non-crystalline 29.9La2O3–46.8HfO2–23.4SiO2 (mol%) | r2SCAN+rVV10 (remark: a learned potential made the glass) | mean Born charge (Hf): 4.66 e | mean Born charge (La): 4.12 e | mean Born charge (O): -2.36 e | mean Born charge (Si): 3.31 e
non-crystalline 51.4HfO2–21.5La2O3–17.4Al2O3–9.7ZrO2 (mol%) | r2SCAN+rVV10 (remark: a learned potential made the glass) | mean Born charge (Al): 2.86 e | mean Born charge (Hf): 4.75 e | mean Born charge (La): 4.15 e | mean Born charge (O): -2.38 e | mean Born charge (Zr): 4.84 e
amorphous Ti73Hf27 oxide | r2SCAN+rVV10 (remark: a learned potential made the glass) | mean Born charge (Hf): 5.39 e | mean Born charge (O): -2.59 e | mean Born charge (Ti): 5.09 e
non-crystalline 25.8In2O3–40.3SnO2–34ZnO (mol%) | r2SCAN+rVV10 (remark: a learned potential made the glass) | mean Born charge (In): 3.28 e | mean Born charge (O): -2.11 e | mean Born charge (Sn): 4.02 e | mean Born charge (Zn): 2.16 e
non-crystalline 42.1La2O3–41.3SiO2–16.7Al2O3 (mol%) | r2SCAN+rVV10 (remark: a learned potential made the glass) | mean Born charge (Al): 2.68 e | mean Born charge (La): 4.00 e | mean Born charge (O): -2.15 e | mean Born charge (Si): 3.16 e
non-crystalline Zn20Sn20O60 | r2SCAN+rVV10 (remark: a learned potential made the glass) | mean Born charge (O): -2.08 e | mean Born charge (Sn): 4.04 e | mean Born charge (Zn): 2.20 e
non-crystalline Ge15Te50S35 | r2SCAN+rVV10 (remark: a learned potential made the glass; the alloy has partly unmixed) | mean Born charge (Ge): 2.86 e | mean Born charge (S): -1.67 e | mean Born charge (Te): 0.32 e
non-crystalline Ge46Se49Te5 | r2SCAN+rVV10 (remark: a learned potential made the glass) | mean Born charge (Ge): 2.18 e | mean Born charge (Se): -1.90 e | mean Born charge (Te): -1.37 e
non-crystalline Sb24S28Te26Se22 | r2SCAN+rVV10 (remark: a learned potential made the glass) | mean Born charge (S): -2.26 e | mean Born charge (Sb): 3.40 e | mean Born charge (Se): -1.74 e | mean Born charge (Te): 0.81 e
non-crystalline 85.7SiO2–14.3P2O5 (mol%) | r2SCAN+rVV10 (remark: a learned potential made the glass) | mean Born charge (O): -1.55 e | mean Born charge (P): 3.38 e | mean Born charge (Si): 3.27 e
non-crystalline Si0.91Sr0.09O0.588N0.882 | r2SCAN+rVV10 (remark: a learned potential made the glass) | mean Born charge (N): -2.26 e | mean Born charge (O): -1.89 e | mean Born charge (Si): 3.18 e | mean Born charge (Sr): 2.51 e
non-crystalline 90.1HfO2–5.5Y2O3–4.4La2O3 (mol%) | r2SCAN+rVV10 (remark: a learned potential made the glass) | mean Born charge (Hf): 4.95 e | mean Born charge (La): 4.32 e | mean Born charge (O): -2.51 e | mean Born charge (Y): 3.90 e
non-crystalline 49.7ZrO2–32.8TiO2–11.6HfO2–5.8Y2O3 (mol%) | r2SCAN+rVV10 (remark: a learned potential made the glass) | mean Born charge (Hf): 5.10 e | mean Born charge (O): -2.55 e | mean Born charge (Ti): 4.80 e | mean Born charge (Y): 4.03 e | mean Born charge (Zr): 5.23 e
non-crystalline 47.8SiO2–43.5CaO–8.7Al2O3 (mol%) | r2SCAN+rVV10 (remark: a learned potential made the glass) | mean Born charge (Al): 2.60 e | mean Born charge (Ca): 2.36 e | mean Born charge (O): -1.76 e | mean Born charge (Si): 3.00 e
amorphous Ge24As20Te56 | r2SCAN+rVV10 (remark: a learned potential made the glass) | mean Born charge (As): 0.25 e | mean Born charge (Ge): 2.01 e | mean Born charge (Te): -0.95 e
non-crystalline Hf16.67Si16.67O66.67 | r2SCAN+rVV10 (remark: a learned potential made the glass) | mean Born charge (Hf): 4.52 e | mean Born charge (O): -2.01 e | mean Born charge (Si): 3.47 e